Simulation summary

| compound | space group | system | method | result |
|---|---|---|---|---|
| Cu3AsS4 | P-43m | -2% uniaxial strain along [110] | LAK | density of states within about 0.2 eV of the Fermi level 0.250 states/eV per atom |
| HfMoSe4 | C2/m | - | DFT (LDA) | density of states within about 0.2 eV of the Fermi level 0.774 states/eV per atom; largest spin moment on one atom 0.000 μB |
| LuAuGe | P6_3mc | [1-100] axis strained uniaxially by -1% | DFT-HSE06 | density of states within about 0.2 eV of the Fermi level 0.114 states/eV per atom |
| niobium carbide | Pm-3m | - | r2SCAN+rVV10 | density of states within about 0.2 eV of the Fermi level 1.006 states/eV per atom |
| WC-type molybdenum monocarbide | - | -2% (0001) biaxial strain | WC+SOC | density of states within about 0.2 eV of the Fermi level 0.212 states/eV per atom; mean Fermi velocity 5.503 10⁵ m/s |
| HfPtPdAg | I-4m2 | - | DFT-PBEsol | density of states within about 0.2 eV of the Fermi level 0.341 states/eV per atom; mean Fermi velocity 5.861 10⁵ m/s; shear modulus (Hill average) 80.23 GPa; Young's modulus (Hill average) 211.8 GPa; elastic constant C11 256.0 GPa; elastic constant C12 157.2 GPa |
| W3RuN4 | P3m1 | - | DFT-HSE06 | density of states within about 0.2 eV of the Fermi level 0.485 states/eV per atom |
| NbNiCo4 | F-43m | - | HSEsol | density of states within about 0.2 eV of the Fermi level 0.520 states/eV per atom; spin polarisation near the Fermi level -55.25 %; largest spin moment on one atom 2.077 μB |
| NiCuBi2 | P-3m1 | - | DFT-r2SCAN | density of states within about 0.2 eV of the Fermi level 0.392 states/eV per atom; mean Fermi velocity 7.441 10⁵ m/s |
| PbGe9 | R3m | - | DFT-r2SCAN | density of states within about 0.2 eV of the Fermi level 0.067 states/eV per atom |
| MoTa2W3 | Cmm2 | - | r2SCAN+SOC | density of states within about 0.2 eV of the Fermi level 0.514 states/eV per atom |
| Mg2Rh | I4/mcm | - | N12-SX | density of states within about 0.2 eV of the Fermi level 0.269 states/eV per atom |
| LiCu2BiS4 | I-42m | -1.5% (001) biaxial strain | r2SCAN+SOC | density of states within about 0.2 eV of the Fermi level 0.434 states/eV per atom; energy relative to the unstrained cell 1.831 meV/atom; mean in-plane stress, positive in tension -0.830 GPa |
| ThCr2Si2-type SrCo2Si2 | I4/mmm | -0.5% biaxial strain in the (001) plane | DFT-r2SCAN | density of states within about 0.2 eV of the Fermi level 0.320 states/eV per atom; energy relative to the unstrained cell 0.591 meV/atom; mean in-plane stress, positive in tension -1.103 GPa |
| Zn2GaAl | C2/m | at 8 gigapascals | mBEEF | density of states within about 0.2 eV of the Fermi level 0.280 states/eV per atom; mean Fermi velocity 14.22 10⁵ m/s |
| Ba2Rh2Si3Ge3 | C2 | -0.75% uniaxial strain along [001] | BEEF-vdW | density of states within about 0.2 eV of the Fermi level 0.429 states/eV per atom; energy relative to the unstrained cell 0.435 meV/atom; uniaxial stress, positive in tension -0.805 GPa |